Ni$_3$Sn$_4$(100) [C2/m] grown on ZnSiN$_2$(120) [Pna2$_1$]; r2SCAN+rVV10; interface dipole potential step ΔV: -0.35 eV
Fr2NaCrH6 (P-3m1); r2SCAN+SOC; chromium orbital moment m$_{orb}$ for the [0.05 0.11 1] spin direction: -0.027 μ_B; orbital moment per Cr atom (M ∥ a): -0.020 μ_B
calcium scandium germanate garnet, at 600 kelvin; DFT-r2SCAN; median mean free path of heat-carrying phonons: 24 nm; thermal-conductivity-weighted median phonon group velocity: 3.9 km/s; median relaxation time of heat-carrying phonons: 5.7 ps
RbAuBr4 (P21/c), holes; HSE06+SOC; Seebeck coefficient S at T = 900 K and doping concentration 1e+18 cm⁻³: 830 μV/K; Seebeck coefficient S at T = 900 K and doping concentration 1e+19 cm⁻³: 632 μV/K; Seebeck coefficient S at T = 900 K and doping concentration 1e+20 cm⁻³: 433 μV/K; Seebeck coefficient S at T = 900 K and doping concentration 1e+21 cm⁻³: 235 μV/K
MnNi$_4$Pt$_4$ (I4/mmm); DFT-r2SCAN; electric field gradient (EFG) V$_{zz}$ at platinum nuclei: -2.46 ×10²¹ V/m²; EFG asymmetry (Pt): 0.03
HgMg$_2$Te$_3$ (Cc); r2SCAN+rVV10; electric field gradient (EFG) V$_{zz}$ at mercury nuclei: 0.81 ×10²¹ V/m²; EFG asymmetry (Hg): 0.65; Hg NQCC (absolute value): 7.59 MHz; highest Hg NQR frequency: 4.05 MHz
BiSbTe$_4$Tl$_2$ (P2/m); r2SCAN+rVV10; electric field gradient (EFG) V$_{zz}$ at bismuth nuclei: -0.99 ×10²¹ V/m²; EFG asymmetry (Bi): 0.93; Bi NQCC (absolute value): 10.1 MHz; highest Bi NQR frequency: 1.56 MHz; electric field gradient (EFG) V$_{zz}$ at antimony nuclei: -0.82 ×10²¹ V/m²; EFG asymmetry (Sb): 0.82
diamond cubic silicon, Pt substitutional; DD-RSH-CAM; (+/0) charge transition level above the VBM: 0.45 eV; (+/0) charge transition level below the CBM: 0.63 eV; (0/-) charge transition level above the VBM: 0.97 eV; (0/-) charge transition level below the CBM: 0.11 eV; vs measured: Si (Fd-3m): defect level above the valence band = 0.33 eV (single crystal, for Pt, donor, 0/+, substitutional, DLTS), defect level below the conduction band = 0.85 eV (for Pt, donor, substitutional), defect level above the valence band = 0.92 eV (for Pt, acceptor, upper of two levels); Si (diamond, Fd-3m): defect level below the conduction band = 0.25 eV (for Pt, acceptor)
AuNb$_6$V (Cmmm); DFT-r2SCAN; electric field gradient (EFG) V$_{zz}$ at gold nuclei: -8.39 ×10²¹ V/m²; EFG asymmetry (Au): 0.11
Sr$_2$PdO$_3$(001) [Immm] grown on PbClF(001) [P4/nmm]; r2SCAN+rVV10 with HSE06 band edges (remark: this method missed its lab check); conduction band discontinuity ΔE$_c$ (positive if higher in Sr$_2$PdO$_3$): 1.29 eV
Mn$_3$RhTi$_4$ (Pmmm); r2SCAN+SOC; magneto-crystalline anisotropy energy density K$_{MCA}$: 0.15 MJ/m³; MAE: 0.034 meV per magnetic atom
dibarium silicide (Pnma), electrons in the conduction band; r2SCAN+SOC (remark: The undoped crystal's own electrons and holes change the coefficient by 10 μV/K or more up to 10¹⁸ per cm³ at 300 K, up to 10¹⁹ at 600 K and up to 10²⁰ at 900 K, and the second set's often at heavier doping and lower temperature too. Those values hang on the gap, and on giving electrons and holes the same relaxation time. r2SCAN usually makes a gap too narrow. HSE06 gives these bands a gap of 0.32 eV); Seebeck coefficient S at T = 900 K and doping concentration 1e+18 cm⁻³: -36 μV/K
C$_2$LaLiN$_4$ (P2$_1$/m), at 300 kelvin; DFT-r2SCAN; four-phonon percentage of the total scattering rate of heat-carrying phonons: 7; Wigner coherence term as a percentage of total κ$_L$: 6
PTeU (I4/mmm); DFT-r2SCAN (remark: has imaginary modes); most negative vibrational frequency of the lattice: -104 cm⁻¹; upper limit of the phonon spectrum: 325 cm⁻¹
Au$_2$CNTa$_4$ (P$\bar{3}$m1), 197Au Mössbauer spectrum; DFT-r2SCAN; gold quadrupole splitting Δ: -4.36 mm/s; electric field gradient (EFG) V$_{zz}$ at gold nuclei: -41.1 ×10²¹ V/m²; EFG asymmetry (Au): 0.00
CuNbO$_3$ (P2$_1$/c), F on the O site, Wyckoff site 4e at 0.25, 0.62, 0.01, growth conditions giving the lowest defect formation energy; r2SCAN with HSE06 band edges (remark: further charges may be stable); formation energy at the VBM for charge state +1: -0.40 eV; formation energy at the VBM for charge state 0: 1.41 eV